- wurtzite GaN in P63mc, Sc on Ga's site next to Zn on Ga's site, charge 0, spin 1/2, about Cs symmetry, nucleus: N with 2 Ga at 1.91 Å, 1 Zn at 1.97 Å and 1 Sc at 2.06 Å, 3.25 Å from the atom with the most spin: HSE06 hybrid DFT site-projected net spin of p character (PAW sphere) 0.064 electrons